Computed values

Formula; Symmetry; System; Functional; Result
LiCaCoH6; -; (110) film, about 9 Å thick, with Cl for the outermost H; GGA-PBEsol; "separation of the outermost nuclei along the surface normal 10.87 Å; nearest-neighbor distance between a substituted site and the rest of the film 2.313 Å"
HfS2; -; Ti_Hf in a sheet, x_Ti = 11.1%; HSE; "separation of the outermost nuclei along the surface normal 2.890 Å; average distance from the dopant site to its 6 nearest neighbors 2.450 Å; per-atom area change ΔA/A0 -1.331 %"
BiF2Cl; -; (001) film, about 14 Å thick (on the ordered crystal's own axes), with H for the outermost F; GGA-PBEsol; "separation of the outermost nuclei along the surface normal 12.92 Å; nearest-neighbor distance between a substituted site and the rest of the film 2.213 Å"
SnO; -; N_O in a sheet, x_N = 5.56%; r²SCAN; "separation of the outermost nuclei along the surface normal 2.404 Å; average distance from the dopant site to its 4 nearest neighbors 2.188 Å; per-atom area change ΔA/A0 0.745 %"
LiSnBr3; -; neutral V_Sn in a sheet, 20-atom supercell; r²SCAN; "separation of the outermost nuclei along the surface normal 8.097 Å; average outward breathing displacement of the defect's nearest neighbours -0.086 Å; greatest distance moved by any host atom 0.995 Å"
SiS; -; neutral S-on-Si antisite in a sheet, 48-atom cell; r²SCAN; "separation of the outermost nuclei along the surface normal 4.699 Å; average outward breathing displacement of the defect's nearest neighbours 0.295 Å; greatest distance moved by any host atom 0.608 Å"
SiAs2; -; neutral Si vacancy (site 2 of 2) in a sheet, 48-atom cell; HSE; "separation of the outermost nuclei along the surface normal 5.989 Å; average outward breathing displacement of the defect's nearest neighbours -0.560 Å; greatest distance moved by any host atom 2.170 Å"
lizardite (Mg3H4Si2O9); P31m; two-dimensional crystal, layer number N = 1; HSE06+D3; "separation of the outermost nuclei along the surface normal 5.260 Å; cell parameter a 5.313 Å"
LaHBr2; P63/mmc; two-dimensional crystal, 2 monolayers; HSE06+D3; "separation of the outermost nuclei along the surface normal 11.05 Å; average layer spacing d_avg 7.167 Å"
WSTe; -; neutral S_W (6-fold site) in a sheet, 36-atom supercell; HSE; "separation of the outermost nuclei along the surface normal 3.783 Å; average outward breathing displacement of the defect's nearest neighbours 0.102 Å; greatest distance moved by any host atom 0.177 Å"
ordered Zr0.25Ti0.75Te2; -; neutral V_Ti in a sheet, 36-atom supercell; r²SCAN; "separation of the outermost nuclei along the surface normal 3.513 Å; average outward breathing displacement of the defect's nearest neighbours 0.081 Å; greatest distance moved by any host atom 0.154 Å"
YHBrI; R3m; two-dimensional crystal, 2 monolayers; HSE06+D3; "separation of the outermost nuclei along the surface normal 11.57 Å; average layer spacing d_avg 7.574 Å"
Hf2TiTe6; -; neutral Hf vacancy in a sheet, 27-atom cell; r²SCAN; "separation of the outermost nuclei along the surface normal 3.603 Å; average outward breathing displacement of the defect's nearest neighbours -0.024 Å; greatest distance moved by any host atom 0.209 Å"
H3CdSI3; P1; two-dimensional crystal, 2 monolayers; HSE06+D3; "separation of the outermost nuclei along the surface normal 9.191 Å; average layer spacing d_avg 5.612 Å"
Sn2PtS4Se2; -; neutral Sn vacancy (next to 3 S and 3 Se) in a sheet, 27-atom cell; HSE; "separation of the outermost nuclei along the surface normal 3.271 Å; average outward breathing displacement of the defect's nearest neighbours -0.339 Å; greatest distance moved by any host atom 2.120 Å"
SiBiTe3; -; Sn_Bi in a sheet, x_Sn = 16.7%; r²SCAN; "separation of the outermost nuclei along the surface normal 3.998 Å; average distance from the dopant site to its 6 nearest neighbors 3.116 Å; per-atom area change ΔA/A0 -0.626 %"